{"compound": "CaCu5-type Pt5Sr", "system": "(10-10)-plane biaxial strain: +1.2%", "method": "WC", "theoretical band gap [eV]": 0.00}
{"compound": "PtIrScMg", "space_group": "P4mm, tetragonal", "method": "r²SCAN", "ρ0 × λ (∥ c) [10⁻¹⁶ Ω m²]": 20.55}
{"compound": "NiSnF6", "space_group": "R-3", "system": "-2% uniaxial strain along [0001]", "method": "PBEsol+DMFT", "largest long-lived d-shell local moment in the paramagnetic state [μB]": 1.930, "max. instantaneous d moment [μB]": 1.948}
{"compound": "ZnBeTe2", "space_group": "P-4m2, tetragonal", "system": "+1.5% uniaxial deformation along [001], cell otherwise fixed", "method": "HSE06", "theoretical band gap [eV]": 2.51}
{"compound": "Al2GaFe3", "space_group": "P4/mmm, tetragonal", "method": "PBEsol+SOC", "N(E) within ~0.2 eV of EF [states/eV per atom]": 1.078, "maximum site-projected spin moment [μB]": 0.779, "largest orbital moment magnitude on any atom [μB]": 0.043}
{"compound": "RuCaO4F", "space_group": "C2/m, monoclinic", "method": "LDA", "N(E) within ~0.4 eV of EF [states/eV per atom]": 0.531, "spin polarization near the Fermi level [%]": 22.43, "maximum site-projected spin moment [μB]": 0.417}
{"compound": "NiGe", "space_group": "P4/nmm, tetragonal", "system": "(110)-plane biaxial strain: -3%", "method": "HISS", "theoretical band gap [eV]": 0.00}
{"compound": "TiMgO3", "space_group": "Cmcm, orthorhombic", "system": "in the unit cell of MgGeO3", "method": "DD-r²SCANH+SOC", "theoretical band gap [eV]": 3.91, "expt.": "unstrained TiMgO3 (geikielite, R-3): band gap = 3.7 eV"}
{"compound": "MoSrF6", "space_group": "I4/m, tetragonal", "system": "uniaxial [110] strain of -2%", "method": "r²SCAN", "magnetic moment [μ_B/atom]": 0.25}
{"compound": "AgVSi2", "space_group": "P4/mmm, tetragonal", "method": "PET-OMAD-S (machine-learned potential)", "remark": "doubtful: the cell is unstable against strain in DFT", "elastic stiffness coefficient c11 [GPa]": 254.5, "elastic stiffness coefficient c12 [GPa]": 78.56, "elastic stiffness coefficient c13 [GPa]": 83.52, "elastic stiffness coefficient c33 [GPa]": 199.2, "elastic stiffness coefficient c44 [GPa]": -73.28}
{"compound": "Zn2CdBe2S5", "space_group": "R3m, rhombohedral", "system": "at a pressure of 16 GPa", "method": "r²SCAN", "lowest zone-center optical phonon frequency (negative if imaginary) [cm^-1]": 24.91, "orientationally averaged electronic relative permittivity εr,∞": 5.554, "directionally averaged long-wavelength refractive index": 2.357, "optical birefringence (extraordinary minus ordinary)": 0.108}
{"compound": "Zn5S2Se2Te", "space_group": "R3m, rhombohedral", "system": "(10-10)-plane biaxial strain: -1.5%", "method": "HSE06", "theoretical minimum direct energy gap [eV]": 1.230, "strain energy [meV/atom]": 3.790, "average in-plane stress (tensile positive) [GPa]": -1.784}